Simulation summary

1. Cd2SSe (space group P3m1), (11-20) surface, 8.4 Å film: HSE06 hybrid DFT theoretical E_g^dir 2.732 eV